At the DFT-r2SCAN level, the metal with the most spin at an O vacancy (charge +1) in amorphous Ga-Zn oxide (Ga:Zn = 1:1) (remark: not checked against measurements; a learned potential made the glass; this method's Ga and In couplings were 30 to 70% too small in two measured radicals; the isotropic part lacks core polarization; such forms are almost never the stable ones; some sites may ionize in a larger cell; some sites aren't minima in HSE06) shows an A_iso(⁶⁹Ga), averaged over 28 sites where that is Ga of 2038 MHz, a lowest isotropic hyperfine coupling of gallium-69 over 28 sites where that is Ga of 804 MHz, a maximum Fermi contact coupling A_iso of ⁶⁹Ga over the 28 sites where that is Ga of 4176 MHz and an A_iso of ⁶⁹Ga, 1σ scatter over 28 sites where that is Ga of 881 MHz.
According to LAK on r2SCAN geometries, a Ga atom (neighbours O at 1.87, 1.89, 1.95 and 2.00 Å; nearest metal Ga at 2.68 Å; 3.56 Å from the defect) at an O vacancy holding one H (charge 0; as H on metal; the missing O was bonded to 1 Ga and 3 Zn; nearest metals Zn at 1.5 Å, Ga at 2.0 Å, Zn at 2.5 Å, Ga at 3.1 Å and Zn at 3.1 Å) in amorphous In-Ga-Zn-O (In:Ga:Zn = 1:3:6) (remark: not checked against measurements; a learned potential made the glass; the isotropic part lacks core polarization; this form is never the stable one in HSE06) has a ⁶⁹Ga isotropic HFC constant of 306 MHz, a gallium-69 principal hyperfine value of least magnitude of 272 MHz, a gallium-69 principal hyperfine parameter A of intermediate magnitude of 274 MHz and a gallium-69 principal hyperfine parameter A of largest magnitude of 374 MHz.
At the LAK on r2SCAN geometries level, a Ga atom (neighbours O at 1.85, 1.92 and 1.94 Å; nearest metal Ga at 2.99 Å; 3.69 Å from the defect) with the most spin in its sphere at an O vacancy holding one H (charge 0; as H on metal; the missing O was bonded to 1 In and 2 Ga; nearest metals Ga at 1.8 Å, Ga at 2.2 Å, In at 2.4 Å, In at 3.2 Å and In at 3.7 Å) in a-InGaZnO4 (cooling rate 3 K/ps) (remark: not checked against measurements; a learned potential made the glass; it may ionize in a larger cell; the isotropic part lacks core polarization; this form is never the stable one in HSE06) shows a ⁶⁹Ga isotropic HFC constant of 4175 MHz, a gallium-69 principal hyperfine value of least magnitude of 4105 MHz, a gallium-69 principal hyperfine parameter A of intermediate magnitude of 4107 MHz and a gallium-69 principal hyperfine parameter A of largest magnitude of 4313 MHz.
At the DFT-r2SCAN level, a Ga atom (neighbours O at 1.83, 1.83, 1.85 and 1.86 Å; nearest metal Ga at 3.01 Å; 4.53 Å from the defect) at an O vacancy holding one H (charge 0; as H on metal; the missing O was bonded to 3 Ga; nearest metals Ga at 1.6 Å, Ga at 1.7 Å, Ga at 2.3 Å, Ga at 3.3 Å and Ga at 3.4 Å) in amorphous gallium zinc oxide with an atomic Ga:Zn ratio of 5:1 (remark: not checked against measurements; a learned potential made the glass; this method's Ga and In couplings were 30 to 70% too small in two measured radicals; the isotropic part lacks core polarization; this form is never the stable one in HSE06) shows a ⁶⁹Ga isotropic HFC constant of 39.4 MHz, a gallium-69 principal hyperfine value of least magnitude of 37.9 MHz, a gallium-69 principal hyperfine parameter A of intermediate magnitude of 38.1 MHz and a gallium-69 principal hyperfine parameter A of largest magnitude of 42.1 MHz.
At the DFT-r2SCAN level, a Ga atom (neighbours O at 1.80, 1.83 and 1.89 Å; H at 1.58 Å; nearest metal Zn at 2.82 Å; 1.58 Å from the defect) at an O vacancy holding one H (charge 0; as H on metal; the missing O was bonded to 2 Ga and 1 Zn; nearest metals Ga at 1.8 Å, Ga at 1.8 Å, Zn at 1.9 Å, Zn at 3.3 Å and Zn at 3.4 Å) in amorphous Ga-Zn oxide (Ga:Zn = 1:5) (remark: not checked against measurements; a learned potential made the glass; it may ionize in a larger cell; this method's Ga and In couplings were 30 to 70% too small in two measured radicals; the isotropic part lacks core polarization; this form is never the stable one in HSE06) shows a ⁶⁹Ga isotropic HFC constant of 24.3 MHz, a gallium-69 principal hyperfine value of least magnitude of 15.5 MHz, a gallium-69 principal hyperfine parameter A of intermediate magnitude of 18.5 MHz and a gallium-69 principal hyperfine parameter A of largest magnitude of 39.0 MHz.
According to LAK on r2SCAN geometries, a Ga atom (neighbours O at 1.88, 1.91, 1.91, 1.98 and 2.01 Å; nearest metal Zn at 2.83 Å; 4.62 Å from the defect) at an O vacancy (charge +1; the missing O was bonded to 3 Ga and 1 Zn; nearest metals Ga at 1.7 Å, Ga at 1.9 Å, Ga at 2.3 Å, Zn at 2.4 Å and Ga at 3.1 Å) in amorphous gallium zinc oxide with an atomic Ga:Zn ratio of 1:2 (remark: not checked against measurements; a learned potential made the glass; the isotropic part lacks core polarization; this form is never the stable one in HSE06) has a ⁶⁹Ga isotropic HFC constant of 39.3 MHz, a gallium-69 principal hyperfine value of least magnitude of 35.8 MHz, a gallium-69 principal hyperfine parameter A of intermediate magnitude of 36.7 MHz and a gallium-69 principal hyperfine parameter A of largest magnitude of 45.4 MHz.